Computed values

According to r²SCAN, an O atom (bonded to 1 In, 1 Ga and 2 Zn; 2.51 Å from the defect) at an O vacancy holding two H (charge +2; as one H on metal and a hydroxyl; the missing O was bonded to 2 In and 2 Ga; nearest metals Ga at 1.8 Å, In at 2.0 Å, Ga at 2.4 Å, In at 2.6 Å and In at 3.7 Å) in amorphous InGaZnO4 (cooled at 270 K/ps) (remark: such values missed their lab check; a learned potential made the glass) has a NQCC C_Q for ¹⁷O of 4.49 MHz and an asymmetry parameter η of the electric field gradient tensor of 0.88. At the r²SCAN level, the Si adatom on TiSi₂(011) (C54 structure, Si termination) (top atoms shifted to the lowest form found in the cut's own cell, with a the shortest axis and c the longest) (remark: not checked against measurements; its lowest form is Si vacancy plus 2 × Si adatom; a lower path may exist; this form of the face wouldn't be stable in equilibrium) shows a Vineyard hopping prefactor ν, [-100] direction of 110 THz and an unstable-mode frequency at the saddle point, [-100] hop (magnitude) of 2.9 THz. According to PBEsol on r2SCAN geometries, Te substituting for N at the I2 intrinsic stacking fault on (0001) in indium(III) nitride (InN) in #186 (charge +1) (remark: not checked against measurements) has a dopant segregation energy at the site closest to the fault plane, taken from the side of the polar fault with the lower dopant energy, negative values meaning segregation is favored of -0.057 eV. At the LAK ΔSCF on r2SCAN geometries level, the O atom (of those within 4 Å) whose 1s level changes most at an O vacancy holding one H (charge +1) in Ga-Zn-O in the amorphous phase (Ga:Zn at. ratio 1:5) (remark: not checked against measurements; a learned potential made the glass; some sites include a lasting rearrangement of the glass) shows an O 1s ΔBE spread (1σ over 6 sites) of 0.56 eV. According to rev-vdW-DF2, COH adsorbed at the Ru/Si-terminated (110) face of CsCl-type RuSi has a sum of net atomic Bader charges over the adsorbate of -0.89 e, an adsorption-induced work function change at a coverage of one adsorbate per 0.97 nm² of -0.18 eV and a largest harmonic frequency of the adsorbed species of 3521 cm^-1. At the HSE06 level, a Si dangling bond (backed by two Ge and one Si) with added Br near the interface of HfO2/SiO2 on Si0.75Ge0.25(001) strained to Si (0.6 Å into the Si0.75Ge0.25 from interface 4, the lower (001) face of Si0.75Ge0.25 against SiO2) (remark: one site in one model) shows a total spin magnetisation in charge state 0 of 0.00 μB, a shortest interatomic distance from the Br atom to a bonded neighbour, Si, charge state 0 of 2.247 Å and an intrinsic atomic orbital (IAO) partial charge of Br in charge state 0 of -0.17 e. At the r2SCAN+rVV10 level, NH3 adsorbed on Si0.5Ge0.5(100), with OH on each dimer's Si and H on its Ge, on alternate sides of the row (coverage 0.82 per nm², intact) (remark: one random arrangement of the alloy) shows a deformation energy of the surface of 0.10 eV, an adsorbate strain energy (distortion/interaction analysis) of 0.00 eV, an adsorbate-surface interaction energy relative to the deformed fragments of -0.80 eV, a nonlocal dispersion component of E_ads of -0.10 eV, an adsorption-induced change in zero-point energy of 0.09 eV and a highest adsorbate harmonic frequency of 3581 cm^-1. According to r2SCAN+rVV10, the reaction Bi (adatom) + As (top layer) → Bi (top layer) + As (adatom) (an adatom's exchange into the top layer) on bare AlAs(110) surface (1.36 nm² cell) (remark: not checked against measurements; a lower path may exist) has an activation energy barrier (E_a) of 1.76 eV and an activation energy of the reverse reaction of 0.79 eV. At the r2SCAN+rVV10 level, bare NiO(100) (remark: no Hubbard U; a thin slab's edges, which may be those of its other face) shows a valence band edge energy on the absolute vacuum scale of -4.78 eV and a conduction band minimum relative to the vacuum level of -2.90 eV. At the rev-vdW-DF2//r2SCAN+rVV10 level, the reaction Al* + 3 HCl(g) + TMEDA(g) → Al vacancy holding 3 H + AlCl3(TMEDA)(g) (TMEDA = tetramethylethylenediamine) at a top Al atom (originally bonded to 3 O) on bare α-Al2O3(0001) (1.37 nm² cell) (remark: not checked against measurements) shows an overall reaction energy, normalised to the number of atoms removed of -2.91 eV. According to r2SCAN+rVV10, the reaction MoCl5 → MoCl4* + Cl* at a full inhibitor layer of butylphosphonic acid (bound by BuPO3H2 → PC4H10O3* + ½ H2; 5.4 per nm²) on clean (110) surface of tungsten (1.48 nm² cell) (remark: not checked against measurements; a product has no bond to the surface, and might desorb; other bonds change too) has a reaction energy to the adsorbed products, relative to the separated reactants of -1.62 eV. At the r2SCAN+rVV10 level, initially unpassivated rhodium (100) surface with oxygen adsorbed to an areal density of 3.5 atoms/nm² (1.15 nm² cell) (remark: from a provisional projection; its electronic state is in doubt) shows an ICOHP(O-Rh), mean for added O bonded to 4 Rh of -2.25 eV and a mean O-Rh bond order (ICOBI) for added O bonded to 4 Rh of 0.32. At the GGA-PBEsol level, Lu,Ta co-doped antipolar orthorhombic Pbca ZrO₂ with 12.5% Lu and 12.5% Ta on the cation sites (stress-free, one quasi-random Zr24Lu4Ta4O64 cell) (remark: not checked against measurements) shows a shortest lattice parameter of the pseudocubic cell of 5.021 Å, an intermediate axis length of the pseudocubic unit cell of 5.076 Å and a longest pseudocubic lattice parameter of 5.242 Å. According to HSE06-D3(BJ)//r2SCAN+rVV10, the reaction O-H* + MoOCl4 → O-MoCl4(OH)* on SiO₂(101) (α-cristobalite, 4.9 single SiOH/nm²) (1.63 nm² cell) (remark: r2SCAN+rVV10 missed its lab check on barriers; a higher saddle may lie on the way) has an activation energy E_a referenced to the adsorbed state of 0.72 eV and a TS energy relative to separated reactants of -0.28 eV. According to ωB97X-D3(BJ), the transition state of the gas-phase ligand exchange MoH2Cp2 + AlCl3 → MoH2CpCl + AlCpCl2 (singlet path, step 1 of 2) has a distance between the Al and C atoms that become bonded in the reaction of 2.00 Å and a MBO(Al–C) for the bond formed during the reaction of 0.79. According to RPBE//r2SCAN+rVV10, the reaction HCl(g) → HCl(surface, split or whole) on clean p(2×2)-reconstructed Si(100) surface with asymmetric (buckled) dimers after uptake of 6.8 HCl/nm² (1.18 nm² cell) (remark: r2SCAN+rVV10 missed its lab check on metals; a rebuilt layer, which a real surface needn't reach) has a mean energy of reaction for building up this coverage from zero of -1.40 eV and an average reaction energy from 5.1 per nm² to this coverage of -0.57 eV.